DFT results

SiHOC(CH3)(CHC(CH3)(O)) adsorbed on Ru(10-11) / rev-vdW-DF2 (remark: some starts fell apart, so it may be short-lived) / q_ads (Bader): -0.25 e / ΔΦ_ads at an area of 0.93 nm² per adsorbate: -0.69 eV / largest harmonic frequency of the adsorbed species: 3029 1/cm
CH₂C(O)CHC(C)O/Rh(211) / rev-vdW-DF2 / q_ads (Bader): -1.05 e / ΔΦ_ads at an area of 1.07 nm² per adsorbate: -0.12 eV / largest harmonic frequency of the adsorbed species: 3053 1/cm
CH₂CCHC(CH₂)O/Mo(110) / rev-vdW-DF2 / q_ads (Bader): -1.85 e / ΔΦ_ads at an area of 1.12 nm² per adsorbate: -0.48 eV / largest harmonic frequency of the adsorbed species: 3109 1/cm